| crystal | symmetry | method | remark | result |
|---|---|---|---|---|
| ThCr2Si2-type SmCo2P2 | - | r2SCAN | metallic, and in good metals electrons carry most of the heat | bulk over shear modulus 1.36; longitudinal sound speed 6.04 km/s; transverse sound speed 3.68 km/s; mean sound speed 4.06 km/s; Debye temperature 499 K; minimum lattice thermal conductivity 1.3 W/(m K) |
| Na2NiGaO4 | P2/m | HSE06 | - | sizes of the largest moments within atomic spheres (Ni) 0.90 μB |
| YBiO3 | C2/m | r2SCAN | - | energy above hull 74 meV/atom; cohesive energy 5.51 eV/atom; density 7.09 g/cm³; formation energy with spin-orbit coupling -2.435 eV/atom |
| NdRhGe2 | Cmcm, No. 63 | r2SCAN | - | interband ε2 (3 eV) 11; interband ε2 (5 eV) 8.9 |
| CsTlBr3 | R-3 | HSE06 | - | computed band gap 1.04 eV |
| Y2Au5Al8Si2 | Cmmm | r2SCAN | - | permittivity at 633 nm (ε1) -5.0; permittivity at 633 nm (ε2) 9.4 |
| CsCo2P6O18 | C2/m, No. 12 | r²SCAN+U | - | largest spin moment within a sphere 2.90 μB; mean spin splitting in the top 1 eV of filled states 0.004 eV; mean spin splitting in the bottom 1 eV of empty states 0.002 eV; largest spin polarisation of a current 24 % |
| Mg3VRh4 | P4/mmm | r2SCAN | - | field gradient Vzz (V) 1.15 ×10²¹ V/m²; field gradient's asymmetry (V) 0.00; quadrupole coupling size (V) 1.45 MHz; highest NQR line (V) 0.310 MHz |
| LuCuS2 | Pnma, No. 62 | r2SCAN | - | bulk modulus 80 GPa |
| Y3Ni4Zn2 | Amm2 | r2SCAN | - | states at the Fermi level per eV per atom of its element (Y 4d) 0.83; states at the Fermi level per eV per atom of its element (Ni 3d) 0.48; states at the Fermi level per eV per atom of its element (Zn 3d) 0.012 |
| La4Bi2AsS | Imma, No. 74 | r²SCAN+rVV10 | - | absorption of a small sphere in water (400 to 700 nm) 11 μm²/μm³; absorption of a small sphere in water (700 to 1350 nm) 4.8 μm²/μm³ |
| RbKMgH4 | Cmcm, No. 63 | r²SCAN shifted to the HSE06 gap | - | refractive index at long wavelengths 1.71; electronic permittivity 2.93; refractive index at 589 nm 1.76; birefringence at long wavelengths 0.003; birefringence at 589 nm 0.002; Abbe number 23 |
| Sc4Ir2Si | R-3m | r2SCAN | - | states at the Fermi level per eV per atom of its element (Sc 3d) 0.51; states at the Fermi level per eV per atom of its element (Ir 5d) 0.10; states at the Fermi level per eV per atom of its element (Si 3p) 0.059 |
| C42H30N2O2 | P-1 | r²SCAN+rVV10 | - | distance to the next valence band 0.07 eV |
| ScZrGa2 | Amm2, No. 38 | r2SCAN | - | plasma frequency 3.53 eV; rms Fermi velocity 3.67 ×10⁵ m/s; resistivity times mean free path 15.1 ×10⁻¹⁶ Ω m²; lowest plasma frequency 2.39 eV; highest plasma frequency 4.61 eV; resistivity times mean free path along best axis 8.56 ×10⁻¹⁶ Ω m² |
| Gd2IrO6 | P212121, No. 19 | r2SCAN | - | bulk over shear modulus 2.37; longitudinal sound speed 5.12 km/s; transverse sound speed 2.66 km/s; mean sound speed 2.98 km/s; Debye temperature 373 K; minimum lattice thermal conductivity 1.0 W/(m K) |
| CoPt3 | P4/mmm, No. 123 | r2SCAN | - | nearest neighbours (Co–Pt) 2.63 Å; nearest neighbours (Pt–Pt) 2.72 Å |
| Eu2SiSe4 | P21/m | r²SCAN+rVV10 | - | mean Bader basin volume (Eu) 21.0 Å³; mean Bader basin volume (Si) 7.8 Å³; mean Bader basin volume (Se) 33.8 Å³ |
| BaLa3Ru | Pmmm | r2SCAN | - | states at the Fermi level 1.18 per eV per atom |
| Ti2NbGe6 | C222 | r2SCAN | - | mean interband ε2 from 800 to 2500 nm 31 |
| zinc-blende GaSb | F-43m | r²SCAN+rVV10 shifted to the HSE06 gap | - | direct absorption at 589 nm 14 per μm; efficiency of an ideal solar cell 0.5 μm thick by direct absorption 26.1 % |
| CaSiO3 | C2/c | r2SCAN | - | mean Bader basin volume (Ca) 11.8 Å³; mean Bader basin volume (Si) 2.9 Å³; mean Bader basin volume (O) 15.9 Å³ |
| Sr4Te3Se | P2/c, No. 13 | r²SCAN+rVV10 | - | shear modulus 24.8 GPa; Young's modulus 61.3 GPa; Poisson ratio 0.24; density 4.77 g/cm³; hydrostatic bulk modulus 38.7 GPa; universal anisotropy index 0.88 |
| RbI2Br | Cm, No. 8 | r²SCAN+rVV10 | - | energy above hull 55 meV/atom; cohesive energy 2.26 eV/atom; density 4.20 g/cm³; formation energy with spin-orbit coupling -0.948 eV/atom |